| formula | system | functional | remark | result |
|---|---|---|---|---|
| otherwise uncovered (101̄0) surface of GaN | reaction H* + H* → H2(g) (recombinative desorption) at two bonded surface atoms (Al-H and N-H), A = 1.32 nm² per surface cell | rev-vdW-DF2//r2SCAN+rVV10 | r2SCAN+rVV10 missed its lab check on barriers | activation barrier 1.86 eV; reverse barrier (from the adsorbed products) 0.48 eV |
| amorphous InGaZnO_x (In/Ga/Zn molar ratio 4/1/1) | In atom (neighbours O at 2.07, 2.11, 2.13, 2.17, 2.19 and 2.47 Å; nearest metal In at 3.23 Å; 5.08 Å from the defect) at an O vacancy holding one H (charge 0; as H on metal; the missing O was bonded to 3 In and 1 Zn; nearest metals In at 1.9 Å, Ga at 1.9 Å, In at 2.5 Å, In at 3.0 Å and Zn at 3.0 Å) | LAK on r2SCAN geometries | not checked against measurements; a learned potential made the glass; the structure isn't a minimum in HSE06; it may ionize in a larger cell; the isotropic part lacks core polarization; this form is never the stable one in HSE06 | isotropic ¹¹⁵In hyperfine coupling 27.6 MHz; principal ¹¹⁵In hyperfine value (smallest in size) 26.8 MHz; principal ¹¹⁵In hyperfine value (middle in size) 27.1 MHz; principal ¹¹⁵In hyperfine value (largest in size) 28.7 MHz |
| tetragonal (P42/nmc) HfO2 with Y on 12.5% of the cation sites and compensating vacancies on 3.12% of the O sites, with the dopants filling adjacent cation planes in turn, normal to the polar phase's a axis | Hf₂₈Y₄O₆₂ periodic cell, no epitaxial constraint, relaxed lattice | r²SCAN | the same calculation in r2SCAN+rVV10 missed its lab check; the tetragonal cell is distorted, and is tetragonal only on average | mean static permittivity (at fixed strain) 29.9; lowest principal static permittivity (at fixed strain) 22.0; middle principal static permittivity (at fixed strain) 29.8; highest principal static permittivity (at fixed strain) 37.9 |
| OH-covered a-InGaZnO₄ with 6.9 OH nm⁻² | reaction O-H* + O-AlEt2* → (O)2AlEt* + C2H6 (later ligand exchange; following O-H* + AlEt3 → O-AlEt2* + C2H6; the grafted Al is bonded to one O and one OH of the surface), A = 1.16 nm² per surface cell | rev-vdW-DF2//r2SCAN+rVV10 | not checked against measurements; one patch of a glass that a learned potential made; other bonds change too | reaction energy (to the separated products) 0.88 eV |
| reaction Mo(CH2CHCH2)Cp(CO)2* → Mo(CH2CHCH)Cp(CO)2* + H* on Mo(110) precovered with 1.7 (Cp) per nm² | in-plane cell area 1.75 nm² | RPBE//rev-vdW-DF2 | no saddle, as the path falls straight to the products | energy of the proposed path's top relative to the gas-phase reactant -1.71 eV |
| single Na atom on freestanding GaSe monolayer with one Se vacancy in the top Se layer | as adsorbed, incident from above | r2SCAN+rVV10 | - | Bader charge of Na 0.89 e; Hirshfeld moment of Na 0.01 μB; net spin moment 1 μB; shortest Na-Se distance 2.97 Å; shortest Na-Ga distance 3.18 Å |
| bare, distorted (100) surface of cubic TaN | Cl atom (bonded to Ta of the surface) of reacted ClF3 (split into Cl (on Ta) and 3 × F (on Ta)), adsorption density 0.65 nm⁻² | RPBE ΔSCF on r2SCAN+rVV10 geometries | its lab check passed, but had no case like this; the thin slab distorts; the surface is metastable, as it has a lower form; the slab is probably too thin, so it may be 0.4 eV off; other products may be lower | core-level Cl 2p3/2 binding energy (from the Fermi level, calibrated to one measured line) 198.33 eV |
| amorphous Al₂O₃ film surface with an areal OH density of 7.2/nm² | reaction O-H* + Mo(PhEt)2 → O-Mo(PhEt)(PhEt·H)* (Mo(PhEt)2 = bis(ethylbenzene)molybdenum) at a full inhibitor layer of (dimethylamino)trimethylsilane (bound by SiMe3(NMe2) + H* → SiC3H9* + C2H7N; 2.7 per nm²), less one molecule per cell,, A = 1.11 nm² per cell | r2SCAN+rVV10 | not checked against measurements; one patch of a glass that a learned potential made; the slab has a lower form | transition-state energy (relative to the separated reactants) 0.77 eV; shift of the transition-state energy by the inhibitor (inhibited less uninhibited surface, each at its best site) 0.50 eV; reaction energy (from the separated reactants to the adsorbed products) 0.16 eV |
| reaction Ru(cymene)(chd)* + O* → Ru(cyclo[C(CH(CH2)(CH3))CHCHC(CH3)CHCH])(chd)* + OH* on Ru(10-15) | chd: 1,3-cyclohexadiene, cymene: p-cymene | RPBE//rev-vdW-DF2 | this method puts whole depositions too far uphill | reaction energy (each species adsorbed separately) 0.62 eV |
| hexagonal WC | - | r2SCAN+SOC | not checked against measurements | ballistic conductance per area (across the (0001) plane) 0.204 ×10¹⁵ S/m²; ballistic conductance per area (across the (10-10) plane) 0.238 ×10¹⁵ S/m²; ballistic conductance per area (across the (11-20) plane) 0.238 ×10¹⁵ S/m²; ballistic conductance per area (across the (10-11) plane) 0.242 ×10¹⁵ S/m²; ballistic conductance per area (mean over all planes) 0.238 ×10¹⁵ S/m² |
| one N2 molecule on free-standing pristine hexagonal bilayer SiO2 | in its well within the opening | r2SCAN+rVV10 | - | distance of its centre of mass from the sheet's mid-plane 0.01 Å; acute angle between the molecule's axis and the sheet's normal 0 degrees; Bader charge of the molecule -0.04 e; shortest distance from the molecule's N to the sheet's O 3.07 Å; shortest distance from the molecule's N to the sheet's Si 3.22 Å; N-N bond length in the molecule 1.099 Å |
| Si-I | substitutional B impurity neighboring a Na interstitial, charge 0, C3v symmetry, local vibrational mode: the highest of 2 | RPBE at r2SCAN's lattice | - | harmonic wavenumber (64-site cell, one k-point) 688 cm-1 |